First-principles data

Within HSE06 hybrid DFT, Sr substituting for Al in w-AlN (charge +1, spin 1, about Cs symmetry, nucleus: Al with 4 N at 1.87 to 1.90 Å, 4.51 Å from the atom with the most spin, mean of 2 alike) is found to have a quadrupole coupling constant C_Q(²⁷Al) of -2.68 MHz, a η of 0.63, a spin density integrated over the atom's Voronoi cell of 0.005 electrons, a PAW-sphere p spin population of the atom of 0.003 electrons and a d contribution to the site's PAW-sphere spin magnetisation of 0.002 electrons.